Within MACE-MPA-0 (machine-learned potential), CoNi$_4$Si$_{10}$ [#87] ((001) in-plane biaxial strain of -2%) is found to have a volume per atom of 13.1 A^3/atom.

TiSi [#65] ((001) in-plane biaxial strain of +2%) was studied in DFT (LDA), where its volume per atom equals 14.1 A^3/atom.